Computed values

Calculations on Li₂Y₁₄IrO₁₄I₁₈Cl (P1̄, #2) with r2SCAN yield a ρ of 5.10 g/cm³, an E_hull (compound itself excluded from the hull) of 56 meV per atom and a cohesive energy of 5.26 eV per atom.
With the study of doping limits (r²SCAN+rVV10, against HSE06's band edges), we obtain for RbGa₃ (I4̄m2, #119) a p-type doping limit relative to the valence band maximum of -0.84 eV and an E_C − E_F at the n-type doping limit of -0.29 eV.
Calculations on PbTi2O5 (Pmmn) with r²SCANh yield a volume of 13.7 Å³/atom.
With r2SCAN, we obtain for the (0001) surface of lead(II) titanate (PbTiO₃) (R3̄, #148) an ionization energy of 4.77 eV. In the lab, PbTiO3 (P4mm) shows an ionisation energy of 6.9 eV (valence band maximum relative to vacuum).